Computed values

At the LDA level, the (0001) surface of Mg2PtSn in P63/mmc (12.6 Å film) shows a work function Φ of 2.9 eV.
At the BEEF-vdW level, magnesium tantalum manganese nitride (Mg4Ta3MnN8) in R-3m shows a near-Fermi-level density of states (DOS, window half-width ≈ 0.4 eV) of 0.308 states/eV per atom, a near-EF spin polarization of 24.29 % and a max. atomic spin moment ms of 3.737 μ_B.
At the r2SCAN+SOC level, zirconium germanide (ZrGe3) in Cmcm (remark: doubtful: it includes the strain energy of another functional's geometry) shows a formation energy from the elements of -0.4 eV/atom.
According to r2SCAN+D3(BJ), a neutral titanium vacancy (Vac_{Ti}) in titanium vanadium indium carbide (TiVInC) in P-3m1 (32-atom cell, from the pure elements) has an energy of formation of 5.2 eV.
At the r2SCAN+D3(BJ)+SOC level, a sheet of indium bismuth sulfide (InBiS) in C2/m (1 layer) shows a formation energy from the elements of -0.3 eV/atom.
According to rev-vdW-DF2, a sheet of HfZrSSe3 in Cm (3 layers) has a cleaving energy of 0.3 J m⁻².
At the WC level, a (11-20) film of vanadium thallium fluoride (VTlF2) (about 10 Å thick (on the ordered crystal's own axes), with In for the outermost Tl) shows a total magnetic moment per atom of 0.7 Bohr magnetons per atom.
At the SCAN+rVV10 level, a (010) film of rubidium silver chloride (RbAg2Cl3) (about 8 Å thick (on the ordered crystal's own axes), with Au for the outermost Ag) shows an EA of 4.2 eV.
At the rVV10 level, selenium(IV) oxide (SeO2) in Pmc2_1 shows a lattice parameter a of 5.201 angstrom, a unit-cell parameter b of 4.557 angstrom and a cell parameter along the c axis of 7.422 angstrom.
According to GGA-PBEsol, barium vanadium sulfide (Ba2VS4) in I4/mmm has a stiffness matrix element C13 of 34.86 GPa, a stiffness matrix element C33 of 113.3 GPa, a stiffness matrix element C44 of 24.26 GPa, a max. atomic spin moment ms of 0.707 μ_B, a Poisson's ratio (Voigt–Reuss–Hill average) of 0.291 and a longitudinal sound velocity vl (polycrystalline) of 4.871 km/s.
According to HSE, the (110) face of VWPd4 intermetallic in P4/mmm (7.7 Å film) has a work function Φ of 4.4 eV.
According to GGA-PBEsol, BaSrMg5Ag5 intermetallic in Pmmm has a formation energy from the elements of -0.2 eV/atom.
At the GGA-PBEsol level, Ca2AgCu2 intermetallic in C2/c shows an elastic-constant Debye temperature TD of 241.7 K.
At the HSE level, the (010) face of Y2Fe2CSn2 in C2/m (8.1 Å film) shows a theoretical band gap of 0.0 eV.
According to LDA, P substituting for Si (site 3 of 5) in Sn8Ge3Si5 in Pm (1 in 10) has a near-Fermi-level density of states (DOS, window half-width ≈ 0.4 eV) of 0.145 states/eV per atom.
According to r²SCAN, molybdenum substituting for vanadium (Mo_{V}) (site 2 of 4) in hafnium tantalum vanadium carbide (HfTa3V4C8) in Pm (1 in 8) has a lattice parameter a of 5.357 angstrom, a unit-cell parameter b of 3.083 angstrom, a cell parameter along the c axis of 10.15 angstrom, an average distance from the impurity site to the 6 nearest atoms of 2.179 angstrom and a volumetric strain based on volume per atom of 0.871 %.